Computed values

La<sub>2</sub>Li<sub>2</sub>Si<sub>3</sub> (space group No. 63), r2SCAN-relaxed structure, a < c < b by r2SCAN+SOC + Boltzmann transport with a constant mean free path (remark: not checked against measurements) => Δρ<sub>⊥</sub>/ρ<sub>0</sub> (orbital, averaged over three axes, Bλ = 100 T·nm) 11 %, Δρ<sub>⊥</sub>/ρ<sub>0</sub> (orbital, averaged over three axes, Bλ = 1000 T·nm) 250 %, longitudinal orbital magnetoresistance Δρ/ρ at Bℓ = 100 T nm, averaged over three axes 4.1 %, longitudinal orbital magnetoresistance Δρ/ρ at Bℓ = 1000 T nm, averaged over three axes 41 %
IrLaGe<sub>3</sub> (space group No. 107), structure optimized with r2SCAN by r2SCAN + Boltzmann transport with a constant mean free path (remark: not checked against measurements) => Δρ<sub>⊥</sub>/ρ<sub>0</sub> (orbital, averaged over three axes, Bλ = 100 T·nm) 0.82 %, Δρ<sub>⊥</sub>/ρ<sub>0</sub> (orbital, averaged over three axes, Bλ = 1000 T·nm) 29 %, longitudinal orbital magnetoresistance Δρ/ρ at Bℓ = 100 T nm, averaged over three axes 0.42 %, longitudinal orbital magnetoresistance Δρ/ρ at Bℓ = 1000 T nm, averaged over three axes 11 %
Al<sub>9</sub>Ni<sub>2</sub>Sr (space group No. 191), structure optimized with r2SCAN by r2SCAN + Boltzmann transport with a constant mean free path (remark: not checked against measurements) => Δρ<sub>⊥</sub>/ρ<sub>0</sub> (orbital, averaged over three axes, Bλ = 100 T·nm) 2.0 %, Δρ<sub>⊥</sub>/ρ<sub>0</sub> (orbital, averaged over three axes, Bλ = 1000 T·nm) 53 %, longitudinal orbital magnetoresistance Δρ/ρ at Bℓ = 100 T nm, averaged over three axes 0.81 %, longitudinal orbital magnetoresistance Δρ/ρ at Bℓ = 1000 T nm, averaged over three axes 16 %
orthorhombic PdGe, r²SCAN geometry, b < a < c setting by PBEsol + Boltzmann transport with a constant mean free path (remark: not checked against measurements) => Δρ<sub>⊥</sub>/ρ<sub>0</sub> (orbital, averaged over three axes, Bλ = 100 T·nm) 1.3 %, Δρ<sub>⊥</sub>/ρ<sub>0</sub> (orbital, averaged over three axes, Bλ = 1000 T·nm) 32 %, longitudinal orbital magnetoresistance Δρ/ρ at Bℓ = 100 T nm, averaged over three axes 0.61 %, longitudinal orbital magnetoresistance Δρ/ρ at Bℓ = 1000 T nm, averaged over three axes 11 %
Li2AgSn (space group F-43m), r2SCAN structure by LAK + Boltzmann transport with a constant mean free path (remark: not checked against measurements) => Δρ<sub>⊥</sub>/ρ<sub>0</sub> (orbital, averaged over three axes, Bλ = 100 T·nm) 0.62 %, Δρ<sub>⊥</sub>/ρ<sub>0</sub> (orbital, averaged over three axes, Bλ = 1000 T·nm) 22 %, longitudinal orbital magnetoresistance Δρ/ρ at Bℓ = 100 T nm, averaged over three axes 0.53 %, longitudinal orbital magnetoresistance Δρ/ρ at Bℓ = 1000 T nm, averaged over three axes 17 %
epsilon-InNi, structure optimized with r2SCAN by PBEsol + Boltzmann transport with a constant mean free path (remark: not checked against measurements) => Δρ<sub>⊥</sub>/ρ<sub>0</sub> (orbital, averaged over three axes, Bλ = 100 T·nm) 0.88 %, Δρ<sub>⊥</sub>/ρ<sub>0</sub> (orbital, averaged over three axes, Bλ = 1000 T·nm) 22 %, longitudinal orbital magnetoresistance Δρ/ρ at Bℓ = 100 T nm, averaged over three axes 0.47 %, longitudinal orbital magnetoresistance Δρ/ρ at Bℓ = 1000 T nm, averaged over three axes 11 %
Heusler InAg<sub>2</sub>Li, structure optimized with r2SCAN by LAK + Boltzmann transport with a constant mean free path (remark: not checked against measurements) => Δρ<sub>⊥</sub>/ρ<sub>0</sub> (orbital, averaged over three axes, Bλ = 100 T·nm) 0.86 %, Δρ<sub>⊥</sub>/ρ<sub>0</sub> (orbital, averaged over three axes, Bλ = 1000 T·nm) 20 %, longitudinal orbital magnetoresistance Δρ/ρ at Bℓ = 100 T nm, averaged over three axes 0.29 %, longitudinal orbital magnetoresistance Δρ/ρ at Bℓ = 1000 T nm, averaged over three axes 9.3 %
Zr5Ir3 (space group P63/mcm), r2SCAN structure by r2SCAN + Boltzmann transport with a constant mean free path (remark: not checked against measurements) => Δρ<sub>⊥</sub>/ρ<sub>0</sub> (orbital, averaged over three axes, Bλ = 100 T·nm) 5.2 %, Δρ<sub>⊥</sub>/ρ<sub>0</sub> (orbital, averaged over three axes, Bλ = 1000 T·nm) 99 %, longitudinal orbital magnetoresistance Δρ/ρ at Bℓ = 100 T nm, averaged over three axes 2.8 %, longitudinal orbital magnetoresistance Δρ/ρ at Bℓ = 1000 T nm, averaged over three axes 36 %
Cd<sub>2</sub>PdCa (space group No. 62), r2SCAN-optimized geometry with lattice parameters c < a < b by r2SCAN + Boltzmann transport with a constant mean free path (remark: not checked against measurements) => Δρ<sub>⊥</sub>/ρ<sub>0</sub> (orbital, averaged over three axes, Bλ = 100 T·nm) 4.5 %, Δρ<sub>⊥</sub>/ρ<sub>0</sub> (orbital, averaged over three axes, Bλ = 1000 T·nm) 87 %, longitudinal orbital magnetoresistance Δρ/ρ at Bℓ = 100 T nm, averaged over three axes 2.1 %, longitudinal orbital magnetoresistance Δρ/ρ at Bℓ = 1000 T nm, averaged over three axes 35 %
1T-Ta<sub>2</sub>CS<sub>2</sub>, structure optimized with r2SCAN by r2SCAN+SOC + Boltzmann transport with a constant mean free path (remark: not checked against measurements; without dispersion, so weakly bound layers or chains may lie too far apart) => Δρ<sub>⊥</sub>/ρ<sub>0</sub> (orbital, averaged over three axes, Bλ = 100 T·nm) 1.8 %, Δρ<sub>⊥</sub>/ρ<sub>0</sub> (orbital, averaged over three axes, Bλ = 1000 T·nm) 58 %, longitudinal orbital magnetoresistance Δρ/ρ at Bℓ = 100 T nm, averaged over three axes 1.6 %, longitudinal orbital magnetoresistance Δρ/ρ at Bℓ = 1000 T nm, averaged over three axes 26 %
SnRhZr (space group No. 190), structure optimized with r2SCAN by PBEsol + Boltzmann transport with a constant mean free path (remark: not checked against measurements) => Δρ<sub>⊥</sub>/ρ<sub>0</sub> (orbital, averaged over three axes, Bλ = 100 T·nm) 1.2 %, Δρ<sub>⊥</sub>/ρ<sub>0</sub> (orbital, averaged over three axes, Bλ = 1000 T·nm) 48 %, longitudinal orbital magnetoresistance Δρ/ρ at Bℓ = 100 T nm, averaged over three axes 0.69 %, longitudinal orbital magnetoresistance Δρ/ρ at Bℓ = 1000 T nm, averaged over three axes 29 %
AuCu3-type Tl<sub>3</sub>La, structure optimized with r2SCAN by PBEsol + Boltzmann transport with a constant mean free path (remark: not checked against measurements) => Δρ<sub>⊥</sub>/ρ<sub>0</sub> (orbital, averaged over three axes, Bλ = 100 T·nm) 3.7 %, Δρ<sub>⊥</sub>/ρ<sub>0</sub> (orbital, averaged over three axes, Bλ = 1000 T·nm) 62 %, longitudinal orbital magnetoresistance Δρ/ρ at Bℓ = 100 T nm, averaged over three axes 2.1 %, longitudinal orbital magnetoresistance Δρ/ρ at Bℓ = 1000 T nm, averaged over three axes 32 %